First-principles data

compound, case, theory, remark, result
a-In-Ga-O (cation ratio In:Ga = 1:1), "O atom (bonded to 3 In and 1 Ga; 3.42 Å from the defect) at interstitial H (charge -1; as a hydroxyl; nearest metals Ga at 2.3 Å, Ga at 2.6 Å, In at 2.6 Å, In at 2.9 Å and Ga at 3.1 Å)", r²SCAN, "not checked against measurements; a learned potential made the glass; metals trap two of the electrons, and in HSE06 such forms are almost never as stable as charge +1; includes a lasting rearrangement of the glass; without the cell's charged background, about 0.2 eV higher per unit of positive charge; with the core hole its sign may differ", "initial-state O 1s core-level binding energy shift relative to the O average in the defect-free film 0.04 eV; initial-state contribution to the O 1s binding energy shift, referenced to the same atom with no defect present 0.00 eV"
α-cristobalite SiO2(101) with 4.9 single silanols per nm², "O atom (in C8H24N4O3Ta; bonded to C, O and Ta) of the adsorbed product of the step O-Ta(NMe2)4* + O3 → O-Ta(NMe2)3(NMeCH2-OOOH)* (earlier: Ta(NMe2)5 binds at O-H and loses NMe2 as HNMe2), coverage 0.61 per nm²", r²SCAN+rVV10, the product may have lower forms, d(O–C) 1.47 Å; r(O-O) 1.47 Å; d(O–Ta) 2.45 Å; vertical offset Δz from the highest non-H atom of the pre-adsorption surface 2.3 Å
4H-SiC, "defect pair of antisite Si on the C sublattice and a H interstitial defect (Si_C–H_i), on the hexagonal site of C, net spin 0 μB at charge +1 and 1 μB at charge 0, in a metastable form at charge +1", HISS, one charge is never the lowest (negative U); such values missed their lab check, "lattice relaxation energy in charge state +1, starting from the relaxed structure of charge state 0 1.05 eV"
bilayer of PtSSe (S-Pt-Se from the bottom) sliding from AbC AbC to AbC BcA stacking, "sites lettered from the bottom, anions in capitals", optB86b-vdW, not checked against measurements; sensitive to the choice of valence shells, interlayer binding energy for AbC AbC stacking 26.03 meV Å⁻²; barrier for layer sliding away from the AbC AbC registry 57.16 meV per unit cell; sliding barrier per area out of AbC AbC stacking 5.023 meV Å⁻²; barrier to interlayer sliding from the AbC BcA stacking order 8.01 meV per unit cell; maximum restoring shear stress for interlayer sliding away from AbC AbC stacking 1155 MPa
uncovered (110) face of molybdenum, "N atom (bonded to 2 C and Al, and to Mo of the surface; one of 3 alike) of intact adsorbed Al(NMe2)3, coverage 0.89 per nm²", r²SCAN ΔSCF on r²SCAN+rVV10 geometries, not checked against measurements, "core-level N 1s binding-energy shift (relative to N bonded to 2 C and Al in gaseous Al(NMe2)3, after adding the adsorbate-free surface's work function) 0.03 eV; initial-state part of the N 1s shift (relative to N bonded to 2 C and Al in gaseous Al(NMe2)3, after adding the adsorbate-free surface's work function) 2.47 eV; final-state (screening) part of the N 1s shift (relative to N bonded to 2 C and Al in gaseous Al(NMe2)3, after adding the adsorbate-free surface's work function) -2.44 eV"
a-In-Ga-O (cation ratio In:Ga = 1:2), "O atom (neighbours Ga at 1.86 Å (which has 4 O), Ga at 1.87 Å (3 O), In at 2.27 Å (6 O); 2.2 Å from the defect) at an O vacancy (charge 0; the missing O was bonded to 1 In and 2 Ga; nearest metals Ga at 1.2 Å, In at 2.2 Å, Ga at 2.6 Å, Ga at 2.8 Å and Ga at 3.5 Å)", LAK with a full core hole on r²SCAN geometries, such values missed their lab check; a learned potential made the glass, O K-edge onset energy relative to that of the same atom in the defect-free cell -0.13 eV; O K-edge XAS centroid shift vs. the same atom in the defect-free structure -0.53 eV
dissociation of adsorbed N2O into adsorbed N2 and O on Ir(111) with 1.9 preadsorbed Cp ligands per nm², 1.61 nm² cell, harmonic transition-state theory on r²SCAN+rVV10//rev-vdW-DF2, "the same calculation in rev-vdW-DF2 missed its lab check on clean surfaces' barriers; the layer has a lower arrangement that the search missed; counts from the reactant's rearranged layer; the top may be too high, as its layer is in a higher form than the reactant's", "base-10 logarithm of the per-site reverse rate constant in s⁻¹ at 300 °C and unit coverages -7.5; log₁₀ of the reaction probability per gas-surface collision at 300 °C, without blocking by the layer 0.0"
"transfer of one hydrogen atom from AlH(CH3)2* to the surface, leaving Al(CH3)2*, on I-modified Al3Sc(111) (Al/Sc-terminated, 5.2 preadsorbed I/nm²)", 1.16 nm² cell, harmonic transition-state theory on rev-vdW-DF2, this method missed its lab check on clean surfaces' barriers; an adsorbed state may be short-lived, log10 k_fwd (s⁻¹) at 200 °C 11.8; log10 k_fwd (s⁻¹) at 300 °C 12.0; log10 k_fwd (s⁻¹) at 400 °C 12.1